Simulation summary

Formula; Symmetry; Method; Result
Sr2BiI; R-3m, #166; r²SCAN+rVV10 shifted to the HSE06 gap; "refractive index at 589 nm (across c) 3.06; refractive index at 589 nm (along c) 3.11"
SrPdNpS3; P21/m; r2SCAN; "sizes of spin moments (with spin-orbit coupling, Np) 3.12 μB; net spin moment (with spin-orbit coupling) 3.31 μB per formula unit"